Simulation summary

With MACE-MPA-0+D3(BJ) (machine-learned potential), we obtain for HfZrS4 (C2/c) a volume per atom of 21.8 Å3/atom.
Calculations on Mn4Ir3PtSn4 (#215) with PBEsol (remark: not the ground state) yield a density of electronic states g(E) within roughly 0.4 eV on either side of the Fermi level of 0.812 states/eV per atom, a spin polarization P close to the Fermi level of -26.98 %, an arithmetic mean of the Voigt and Reuss shear moduli of 31.13 GPa, a Young's modulus E in the Hill approximation of 86.49 GPa, a frequency of the highest optical mode at Γ in the computed cell of 203.4 cm⁻¹ and a highest spin moment of any atom of 3.492 μ_B.
With r2SCAN, we obtain for a Sc-on-Pt substitution (site 2 of 2) in TiAl3-type VPt3 (1-in-27 replacement) a unit cell dimension a of 3.874 Å, a cell parameter along the c axis of 7.925 Å, a doped-site bond distance d_avg, averaged over the 12 nearest neighbours of 2.789 Å and a relative change in volume per atom of 0.922 %.
Calculations on the (100) facet of BaRhGe3 (#107) (t_film = 6.8 Å) with r²SCAN+D3(BJ)-ATM yield an electron work function of 3.52 eV.
With PBEsol, we obtain for RhNi3 (#221) an orbital magnetic moment of the most magnetic element of 0.045 μ_B.
With r2SCAN, we obtain for the (100) facet of PtAgCu2 (#139) (t_film = 4.0 Å) an electron work function of 4.63 eV.
With r2SCAN, we obtain for the (11-20) surface of HfZrSbAs (P-3m1) (7.7 Å film) an E_surf of 1.45 J m⁻².
Calculations on TaWCo9Cu (#160) with PBEsol yield a density of electronic states g(E) within roughly 0.4 eV on either side of the Fermi level of 1.076 states/eV per atom, a spin polarization P close to the Fermi level of -44.24 % and a highest spin moment of any atom of 1.290 μ_B.